baddeleyite (zirconium dioxide), diffusion of the Sn_Zr-Vac_Zr complex, path: the lowest for long-range travel along one line, charge -4
functional: DFT-r2SCAN
remark: not checked against measurements
migration barrier: 2.38 eV

cubic scandia (space group Ia-3), F hopping between interstitial positions, path: the lowest for long-range travel, charge -1
functional: DFT-r2SCAN
remark: not checked against measurements
migration barrier: 2.08 eV
migration volume (positive if pressure raises the barrier): 1.2 Å³
slope of the migration barrier with tensile biaxial strain in the (001) plane (minimum over orientations): -67 meV/%
slope of the migration barrier with tensile biaxial strain in the (001) plane (maximum over orientations): 74 meV/%
slope of the migration barrier with tensile strain under uniaxial stress along [110] (minimum over orientations): -25 meV/%
slope of the migration barrier with tensile strain under uniaxial stress along [110] (maximum over orientations): 31 meV/%

tantalum diboride (space group P6/mmm), Al hopping between interstitial positions
functional: RPBE on r2SCAN geometries
remark: not checked against measurements
migration barrier (within the (001) plane): 3.04 eV
upper bound on the migration barrier (in all three dimensions): 4.24 eV
solution energy at the highest saddle (against bulk Al): 10.82 eV
energy of the true interstitial above the lowest form, where it takes a host atom's site: 2.73 eV
migration barrier as a true interstitial, never resting on a host atom's site: 1.13 eV

tantalum disilicide (space group P6222), Si vacancy (Vac_Si) diffusion, host-atom diffusion
functional: DFT-r2SCAN
remark: not checked against measurements; activation energies built on it missed their lab check
migration barrier (within the (001) plane): 0.68 eV
upper bound on the migration barrier (in all three dimensions): 0.91 eV

Zr_ad on Al/Zr-terminated ZrAl(001) (CrB prototype), bulk-truncated surface
functional: DFT-r2SCAN
remark: this method missed its lab check on pure metals' adatoms; its lowest form is Zr on Al's site plus Al adatom; a lower path may exist; may include the magnetism of the slab's underside; uses lower magnetic states in which it wasn't relaxed; this ideal face wouldn't be stable in equilibrium
migration barrier (across [100]): 2.29 eV
migration barrier counted from the lowest metastable state on its path (across [100]): 1.75 eV
saddle-point energy relative to the unreconstructed defect (across [100]): 1.29 eV

monoclinic hafnia (space group P21/c), diffusion of the S_O-Vac_O complex, path: the lowest for long-range travel within one plane, charge 0
functional: DFT-PBEsol
remark: not checked against measurements
migration barrier: 2.71 eV

diffusion of the Si self-interstitial along the coincidence interface of Si-terminated CoSi2(111) with N-terminated WC-type TaN(0001), coincidence-site match of 7:12 surface cells, θ = 10.9°, TaN strain -2.2%, -2.2%
functional: RPBE
remark: the same calculation in r2SCAN missed its lab check; an idealized interface; a path might leave an antisite behind; a lower structure may exist; the clean interface may be only metastable
migration barrier (along [-101]): 2.28 eV
migration barrier (along [1-21]): 2.28 eV

rhenium (space group P63/mmc), Co diffusion by exchange with a vacancy, replacing rhenium, with a rhenium-site vacancy as its partner
functional: RPBE on r2SCAN geometries
remark: not checked against measurements
migration barrier (along [001]): 1.85 eV
upper bound on the migration barrier (in all three dimensions): 1.88 eV
top of the highest hop in which the guest moves (above the lowest guest-vacancy pair): 1.88 eV
solute-vacancy binding energy (positive if they attract): 0.08 eV

ZrN (space group Fm-3m), Ag migration by the vacancy mechanism, on Zr's site, paired with a vacancy of Zr
functional: DFT-r2SCAN
remark: not checked against measurements; activation energies built on it missed their lab check
migration barrier (in all three dimensions): 3.34 eV
top of the highest hop in which the guest moves (above the lowest guest-vacancy pair): 0.48 eV

hafnium monosilicide (space group Pnma), Si vacancy defect
functional: RPBE
remark: the same calculation in r2SCAN missed its lab check on diffusion in compounds
migration barrier (along a): 3.26 eV
activation energy of diffusion, formation plus migration (along a, stoichiometric crystal at 300 °C): 5.26 eV
migration barrier (along b): 0.84 eV
activation energy of diffusion, formation plus migration (along b, stoichiometric crystal at 300 °C): 2.84 eV
migration barrier (along c): 3.26 eV
activation energy of diffusion, formation plus migration (along c, stoichiometric crystal at 300 °C): 5.26 eV

diffusion of the Sc self-interstitial along the coincidence interface of Al3Sc(111) with O-terminated α-quartz SiO2(0001), coincidence-site match of 3:4 surface cells, θ = 30°, SiO2 strain 1.7%, 1.7%
functional: RPBE
remark: the same calculation in r2SCAN missed its lab check; an idealized interface; metastable, as the host can rebuild around the defect; a path might leave an antisite behind; may depend on the cell's width; a lower structure may exist
migration barrier (along [10-1]): 1.44 eV
migration barrier (along [-12-1]): 1.44 eV

diffusion of the Sc self-interstitial along the coincidence interface of Al3Sc(111) with Ta-terminated WC-type TaN(0001), coincidence-site match of 1:4 surface cells, θ = 0°, TaN strain -1.6%, -1.6%
functional: DFT-r2SCAN
remark: this method missed its lab check; an idealized interface; the defect's lowest form includes an antisite, and might come apart; a path might leave an antisite behind; may depend on the cell's width
migration barrier (along [10-1]): 1.23 eV
migration barrier (along [-12-1]): 1.23 eV
migration barrier in the easiest direction minus the bulk's: 0.43 eV
migration barrier in the easiest direction minus the bulk's, plus the segregation energy: -0.17 eV

Ti (space group P63/mmc), Ag migration by the interstitial mechanism
functional: PBEsol on r2SCAN geometries
remark: not checked against measurements; activation energies built on it missed their lab check
migration barrier (within the (001) plane): 0.72 eV
migration barrier as a true interstitial, never resting on a host atom's site: 0.25 eV

diffusion of the Co vacancy in bulk CoSi2
functional: rev-vdW-DF2
remark: the same calculation in r2SCAN missed its lab check
migration barrier: 2.40 eV

bcc tantalum metal, diffusion of the Al_Ta-Vac_Ta complex, path: the lowest for long-range travel
functional: DFT-PBEsol
migration barrier: 0.79 eV

molybdenum (space group Im-3m), Ti diffusion by exchange with a vacancy, replacing molybdenum, with a molybdenum-site vacancy as its partner
functional: optB86b-vdW on r2SCAN geometries
remark: not checked against measurements
migration barrier (in all three dimensions): 1.28 eV
top of the highest hop in which the guest moves (above the lowest guest-vacancy pair): 1.15 eV
solute-vacancy binding energy (positive if they attract): -0.05 eV